DFT-r2SCAN predicts that FeRh₂In₃ (P4/mmm) (remark: not the ground state) has a K0 of 138 GPa. DFT-PBEsol predicts that YScAu2Cd2 (P4/mmm) (+1.5% biaxial strain in the (110) plane) has an electronic density of states near the Fermi level (within about 0.2 eV) of 0.477 states/eV per atom, a strain energy of 4.985 meV per atom and a mean in-plane stress σ∥ (positive = tensile) of 2.644 GPa. DFT-HSE06 predicts that Li₃AcAs₂ (P3̄m1) has a C13 of 21.06 GPa, a C33 of 120.3 GPa, a C44 of 39.55 GPa, a polycrystalline Poisson's ratio ν (Hill average) of 0.196, a speed of sound (longitudinal, polycrystalline) of 4.373 km/s and a speed of sound (shear waves, polycrystal) of 2.689 km/s. DFT-PBEsol gives KBaHgSb (P4/nmm) a median optical transition energy E_med of 1.747 eV and a ΔE relative to the F4̄3m configuration of 16.02 meV per atom.